## strontium nickel tungstate [No. 14], face: (0 1 0), u: Ni 4.4
r2SCAN+U with 4.4 eV on Ni results
η_OER: 1.36 V
ΔG_O* − ΔG_OH*: 2.59 eV
free energy of adsorption ΔG_ads of OH: 0.62 eV

## Lu₂V₂O₇ [No. 12]
DFT (r2SCAN) results
η_OER: 1.10 V
ΔG_O* − ΔG_OH*: 1.05 eV
free energy of adsorption ΔG_ads of OH: 0.24 eV
distance of the descriptor ΔG(*O) − ΔG(*OH) from 1.6 eV: 0.55 eV

## Mg₄VO₅ [No. 12]
r2SCAN+U results
η_OER: 1.90 V
ΔG_O* − ΔG_OH*: 0.02 eV
free energy of adsorption ΔG_ads of OH: -0.75 eV

## MgVO₃ [No. 63], u: V 3
r2SCAN+U with 3 eV on V results
η_OER: 0.66 V
ΔG_O* − ΔG_OH*: 1.24 eV
free energy of adsorption ΔG_ads of OH: 0.68 eV

## CrTiSbO6 [P42nm], u: Cr 3
r2SCAN+U with 3 eV on Cr results
η_OER: 0.60 V
ΔG_O* − ΔG_OH*: 1.83 eV
free energy of adsorption ΔG_ads of OH: 1.40 eV

## CaFeO₂ [No. 113], face: (1 1 0)
r2SCAN+U results
η_OER: 0.84 V
ΔG_O* − ΔG_OH*: 1.35 eV
free energy of adsorption ΔG_ads of OH: -0.46 eV

## SnVO₄ [No. 109]
r2SCAN+U results
η_OER: 1.32 V
ΔG_O* − ΔG_OH*: 0.52 eV
free energy of adsorption ΔG_ads of OH: 0.62 eV

## ilmenite-type manganese metastannate, u: Mn 4
r2SCAN+U with 4 eV on Mn results
η_OER: 0.97 V
ΔG_O* − ΔG_OH*: 2.20 eV
free energy of adsorption ΔG_ads of OH: 1.45 eV